DFT results

## Na2SiSe3 (Cmc21), -0.5% biaxial strain in the (001) plane
HSE06 results
maximum first-shell bond length around sodium: 3.191 Å
out-of-plane strain normal to (001): 0.358 %

## Na2AgTl3S6 (C2/m), +1.5% biaxial strain in the (001) plane
HSE06 results
maximum first-shell bond length around sodium: 2.969 Å
out-of-plane strain normal to (001): -1.067 %

## Na6Si2O7 (P2/c), +2% biaxial strain in the (001) plane
r2SCAN results
maximum first-shell bond length around sodium: 2.532 Å

## NaTiSe4 (P2_1/c, no. 14), ε_biax = +3% in the (010) plane
HSE06 results
maximum first-shell bond length around sodium: 3.635 Å
out-of-plane strain normal to (010): -2.319 %

## Na2HgSnS2Te2 (Fmm2, no. 42), uniaxially strained by +1% along [001]
HSE06 results
maximum first-shell bond length around sodium: 2.741 Å

## Na2AuGaF6 (C2/m, no. 12), ε_biax = -1% in the (100) plane
HSE06 results
maximum first-shell bond length around sodium: 2.445 Å
out-of-plane strain normal to (100): 0.504 %

## NaAgTa2N4 (P1, no. 1)
r2SCAN results
maximum first-shell bond length around sodium: 2.441 Å

## Na2AuCoO4 (Pm, no. 6), ε_biax = +2% in the (100) plane
PBEsol results
maximum first-shell bond length around sodium: 2.624 Å
out-of-plane strain normal to (100): -0.389 %

## Na5AgAs2S8 (Pm, no. 6), uniaxially strained by +1.5% along [010]
r2SCAN results
maximum first-shell bond length around sodium: 2.811 Å

## Na2Ba2UO2S4 (P-1, no. 2), ε_biax = +1.5% in the (001) plane
r2SCAN results
maximum first-shell bond length around sodium: 2.440 Å

## Na6CdSn2 (C2/m, no. 12), ε_biax = -1% in the (100) plane
r2SCAN results
maximum first-shell bond length around sodium: 4.032 Å
out-of-plane strain normal to (100): 0.549 %